Computed values

Formula; Symmetry; System; Functional; Result
Lu3Sb2S; #164; on the lattice of Sc3Sb2S; r2SCAN; out-of-plane (c-axis) ρλ product 48.27 10⁻¹⁶ Ω m²
CaCu2Au3; #191; on the lattice of CaCu2Zn3; PBEsol; out-of-plane (c-axis) ρλ product 7.679 10⁻¹⁶ Ω m²
Zr4Cd; I4/mmm; -; PBEsol; "out-of-plane (c-axis) ρλ product 22.19 10⁻¹⁶ Ω m²; polycrystalline Poisson's ratio ν (Hill average) 0.325; polycrystalline longitudinal sound velocity 4.488 km s⁻¹; speed of sound (shear waves, polycrystal) 2.284 km s⁻¹; Debye temperature from elastic wave velocities 273.2 K"
RhPdZnGa; #99; -; BEEF-vdW; out-of-plane (c-axis) ρλ product 20.02 10⁻¹⁶ Ω m²
GeNi3Si2; #99; on the lattice of PtNi3Si2; PBEsol; out-of-plane (c-axis) ρλ product 8.392 10⁻¹⁶ Ω m²
Ta2Ge; #140; on the lattice of Hf2Ge; PBEsol; out-of-plane (c-axis) ρλ product 12.71 10⁻¹⁶ Ω m²
LaPdIn3; #107; -; r2SCAN; out-of-plane (c-axis) ρλ product 18.13 10⁻¹⁶ Ω m²
ScGaAl; P4/nmm; -; PBEsol; "out-of-plane (c-axis) ρλ product 18.82 10⁻¹⁶ Ω m²; polycrystalline Poisson's ratio ν (Hill average) 0.255; polycrystalline longitudinal sound velocity 6.001 km s⁻¹; speed of sound (shear waves, polycrystal) 3.440 km s⁻¹; Debye temperature from elastic wave velocities 434.6 K"